DFT results

PBEsol gives a slab cut parallel to the (10-10) plane of MgCd3Zn2S6 (about 12 Å thick ({11-20} on the underlying hexagonal axes)) a valence band maximum below the vacuum level of 6.2 eV.
TM gives SeS2 (P1) a calculated largest energy gap near the Fermi level of 1.442 eV and a calculated electronic gap between occupied and empty levels of 1.442 eV.
rev-vdW-DF2 predicts that zirconium disulphide (R-3m, no. 166) has a calculated Eg of 0.7 eV. As measured, ZrS2 (phase not stated) has a band gap of 1.68 eV (single crystal, 298 K, indirect, E perpendicular to c, optical transmission).
MACE-MPA-0 (machine-learned potential) predicts that a neutral Ni-on-Ag antisite (site 2 of 2) in NiAg2Al4 (I4mm) (35-atom cell, from the pure elements) has a formation enthalpy of -0.6 eV.
HSE06 predicts that Hg substituting for Zn in ZnAl2Te4 (I-4) (1 in 5) has a unit cell dimension a of 6.068 Å, a c-axis lattice parameter of 11.88 Å, a mean distance between the dopant and its 4 nearest neighbours of 2.828 Å and an atomic volume change ΔΩ/Ω0 of 1.136 %.
r2SCAN predicts that lithium niobite (LiNbO2) has a unit cell dimension a of 2.903 Å and a c-axis lattice parameter of 10.44 Å. Measurements on LiNbO2 (P63/mmc) find a = 2.906, c = 10.447 Å (hexagonal, X-ray powder diffraction).
SevenNet-l3i5+D3(BJ) (machine-learned potential) predicts that a neutral Se-on-S antisite (site 3 of 3) in WMo3S3Se5 (P1) (24-atom cell, from the pure elements) has a formation enthalpy of 0.5 eV.
HSE06 gives K2MnHgCl6 (P-1, no. 2) (remark: not the ground state) an E_form of -1.5 eV/atom.
r2SCAN predicts that the (110) surface of Co4CuAl5 (P4/mmm) (8.0 Å film) has a work function of 4.9 eV.
PBEsol predicts that Ag substituting for Cd in Cd2GeAs4 (Pnma) (1 in 8) has a ΔE_sub of 0.5 eV.
PBEsol+SOC predicts that a Mo(Al) center in Rh2O3(II)-type aluminum(III) oxide (12.5% Mo) (remark: doubtful: differences from other cells or methods may come from unequal k-meshes, smearings or other settings) has a largest atomic spin magnetic moment of 2.408 μB.
HSE06 predicts that MgZnC2N4 (P2/m) has a calculated Eg of 3.4 eV.
HSE06 gives a Te(As) center (site 3 of 3) in Ga7P2As5 (I-4m2, no. 119) (1 in 10) a calculated largest energy gap near the Fermi level of 1.399 eV and a calculated electronic gap between occupied and empty levels of 0.000 eV.
r2SCAN predicts that YSc4Pd5 (P4/mmm, no. 123) has an electronic density of states near the Fermi level (within about 0.2 eV) of 0.540 states/eV per atom.
r2SCAN gives a Vac(Rh)^0 center (site 4 of 5) in VFeRh14 (P4/mmm, no. 123) (32-atom cell, from the pure elements) a formation enthalpy of 2.2 eV.
r2SCAN gives a Zn(Tl) center (site 1 of 2) in RbScTl2Cl6 (R3, no. 146) (12.5% Zn) a calculated largest energy gap near the Fermi level of 3.268 eV and a calculated electronic gap between occupied and empty levels of 0.441 eV.